First-principles data

Q: What does r2SCAN+U give for CoLaO3 [Pnma]?
A: The magnetization M is 0.40 μB per atom.
As measured, CoLaO3 (phase not stated) has a saturation moment per atom of 0.14 μB (epitaxial film under tensile strain).

Task: estimate the r2SCAN+U result for V2TaO6 [Pc].
Answer: magnetization M 0.33 μB per atom

Task: estimate the r2SCAN meta-GGA result for WTaNaN4 [Pm].
Answer: magnetization M 0.00 μB per atom

Task: estimate the r2SCAN+rVV10 result for 1T-ZrTe2 [P-3m1].
Answer: magnetization M 0.00 μB per atom

Task: estimate the r2SCAN+rVV10 result for LaScC2 [P-1].
Answer: magnetization M 0.00 μB per atom

Task: estimate the r2SCAN meta-GGA result for TaSiO4 [P1].
Answer: magnetization M 0.00 μB per atom

Q: What does r2SCAN+U give for MoInO3 [R-3]?
A: The magnetization M is 0.00 μB per atom.

Q: What does r2SCAN+rVV10 give for SnZnSe2 [Pm]?
A: The magnetization M is 0.00 μB per atom.

Q: What does r2SCAN+rVV10 give for Cd6TeSe5 [P3m1]?
A: The magnetization M is 0.00 μB per atom.

Q: What does r2SCAN meta-GGA give for Sc2(CN2)3 [R-3c]?
A: The magnetization M is 0.00 μB per atom.

Task: estimate the r2SCAN meta-GGA result for Ge2IrO6 [C2/c].
Answer: magnetization M 0.00 μB per atom

Task: estimate the r2SCAN meta-GGA result for Fe4CrNb2Zr [R3m].
Answer: magnetization M 0.00 μB per atom